Calculated properties

1. amorphous GeS2, reaction S-S + H2O → S-OH + H-S of one molecule with one S-S bond, at one 2.05 Å bond picked as typical, with the attacked S bonded to 1 S and 1 Ge, and the leaving S to 1 S and 1 Ge at an angle of 101° to the bond: r2SCAN+rVV10 (remark: this method missed its lab check on reaction energies; a learned potential made the glass) ΔG_r (T = 25 °C, p_i = 1 bar for every gas) 1.16 eV, ΔG_r (T = 400 °C, p_i = 1 bar for every gas) 1.73 eV, ΔG_r (T = 900 °C, p_i = 1 bar for every gas) 2.44 eV
2. monoclinic HfO2 in P21/c, vacancy of O next to a vacancy of O, on the O site with 4 Hf neighbours at a mean 2.20 Å and the O site with 4 Hf neighbours at a mean 2.20 Å, net spin 1 μB at charge -1 and 0 μB at charge -2: r²SCAN (remark: the spin is unsure; this method missed its lab check) (-/2-) CTL above the VBM 4.45 eV, (-/2-) CTL below the CBM 0.13 eV
3. excess Al atom in non-crystalline La2Hf2O7, charge +3, Fermi level at the gap centre, ⟨lowest-energy site⟩ averaged over the simulation cells: PBEsol on r2SCAN geometries (remark: not checked against measurements; a learned potential made the glass) solution energy relative to bulk Al -3.14 eV, solution energy relative to an isolated Al atom -6.95 eV
4. bilayer of a-Al2O3 on top of a-InGaZn4O7, O atom (bonded to 3 Zn at 1.96 to 2.04 Å and 1 In at 2.14 Å; 2.9 Å from the defect's centre; 2.8 Å into the amorphous InGaZn4O7 from the interface) at an O vacancy with added N (charge 0; spin moment 1 μB; 2.2 Å into the amorphous InGaZn4O7 from the interface) in a stack: PBEsol ΔSCF on HSE06 geometries (remark: atoms' shifts narrowly missed their lab check; one small model of the interface) initial-state O 1s CLS vs. the mean line of the defect-free a-InGaZn4O7 interior -0.29 eV, core-hole screening part of the oxygen 1s XPS peak shift from the mean position inside the defect-free amorphous InGaZn4O7 layer -0.14 eV